## orthorhombic Ta$_3$CB$_2$ [#38]
r2SCAN results
atomic volume: 12 Å³ per atom

## monoclinic Mo$_5$ZrN$_6$ [#12]
PET-OMAD-S (machine-learned potential) results
atomic volume: 10 Å³ per atom

## BaAl4 [I4/mmm]
PBE+D3(BJ) results
density of states within about 0.2 eV of the Fermi energy: 0.254 states/eV per atom

## LiBi [P4/mmm]
MACE-MPA-0 (machine-learned potential) results
atomic volume: 24 Å³ per atom

## orthorhombic ZrWNb$_2$Se$_8$ [#44]
LDA results
atomic volume: 22 Å³ per atom

## orthorhombic strontium chloride (SrCl$_2$) [#58], on the lattice of CaCl2
rSCAN results
computed E$_g$^dir: 6.098 eV
experiment: unstrained SrCl2 (Fm-3m): band gap 7.5 eV

## monoclinic Nb$_2$SnNiO$_8$ [#12]
PBE results
remark: doubtful
m$_h$* (harmonic average over directions): 7.180 m0

## Cs2SeBr6 [Fm-3m], +1% biaxial strain in the (001) plane
HSE06@PBE results
computed band gap E$_g$: 2.6 eV